Within r2SCAN, a Zn atom (neighbours O at 1.93, 1.94 and 1.98 Å; H at 1.71 Å; nearest metal Zn at 2.87 Å; 1.71 Å from the defect) at an O vacancy holding one H (charge 0; as H on metal; the missing O was bonded to 2 Ga and 1 Zn; nearest metals Zn at 1.6 Å, Ga at 1.9 Å, Ga at 2.7 Å, Zn at 2.8 Å and Zn at 3.6 Å) in low-density non-crystalline InGaZnO₄ (mass density 5.24 g/cm³) (remark: a learned potential made the glass; this form is never the stable one in HSE06) is found to have a local s spin magnetization inside the PAW sphere of 0.006 electrons, a p contribution to the atom's net spin in its projector augmented-wave (PAW) sphere of 0.009 electrons and a local d spin magnetization in the PAW sphere of 0.004 electrons.